crystal & space group & theory & remark & B0 [GPa] \\
\hline
tetragonal NbRu2Pt & P4/mmm, tetragonal & PBEsol & - & 300 \\
hexagonal WVRh6 & P-6m2, hexagonal & PBEsol & - & 305 \\
rhombohedral KVCl6 & R-3, rhombohedral & PET-OMAD-S (machine-learned potential) & - & 12 \\
trigonal Pb2SnSSe2 & P-3m1, trigonal & PET-MAD-S 1.6 (machine-learned potential) & - & 51 \\
tetragonal TiTaNb2N4 & P4mm, tetragonal & PBEsol & - & 330 \\
rhombohedral CsRb2LuI6 & R3, rhombohedral & PBEsol & - & 10 \\
trigonal PtTiTe3S & P3m1, trigonal & r2SCAN+D3(BJ) & - & 37 \\
monoclinic HfIn2N2 & Pm, monoclinic & r2SCAN+D3(BJ) & - & 123 \\
tetragonal MgScGa2 & P4/mmm, tetragonal & MACE-MPA-0 (machine-learned potential) & - & 69 \\
MgAs2 & I4122 & PBEsol & - & 41 \\
cubic TiCo4Au & F-43m, cubic & EAM (force field) & - & 170 \\
trigonal Rb4Se3S & P3m1, trigonal & PBEsol & - & 14 \\
trigonal LaScPt2Ga2 & P-3m1, trigonal & PBEsol & - & 112 \\
tetragonal Ag4Li2InGa & P4/mmm, tetragonal & PET-OMat-S (machine-learned potential) & - & 61 \\
monoclinic BaSr2CaSe4 & P2/m, monoclinic & PET-MAD-S 1.6+D3(BJ) (machine-learned potential) & - & 46 \\
orthorhombic NbW2Mo9 & Immm, orthorhombic & PBEsol & - & 279 \\
hexagonal Ta2IrAl3 & P63/mmc, hexagonal & PBEsol & - & 199 \\
orthorhombic Nb4Mo3Pt & Pmmm, orthorhombic & PBEsol & - & 236 \\
monoclinic ZrTaTi2Si4 & Pm, monoclinic & PET-OMAD-S (machine-learned potential) & - & 154 \\
tetragonal ZrNbZn6 & P4/mmm, tetragonal & PET-OMat-S (machine-learned potential) & - & 101 \\
orthorhombic MgHg3O4 & Pmmm, orthorhombic & MACE-MPA-0 (machine-learned potential) & doubtful: it relaxed to a cell whose proportions differ from the given one's by over 8% & 77 \\
hexagonal Ti2AuNiAl2 & P-6m2, hexagonal & EAM (force field) & - & 89 \\
tetragonal Cd4SSeTe2 & P-42m, tetragonal & LDA & - & 52 \\
tetragonal Sr2SeH2 & I4/mmm, tetragonal & MACE-MPA-0 (machine-learned potential) & - & 34 \\